1. wurtzite aluminum nitride (space group P6₃mc), Si atom occupying a N lattice site (SiN), charge +2, spin 3/2, about C3v symmetry: DFT-HSE06 net unpaired spin on all aluminum atoms combined 0.64 electrons, net unpaired spin on all nitrogen atoms combined 0.91 electrons, net unpaired spin on all silicon atoms combined 1.45 electrons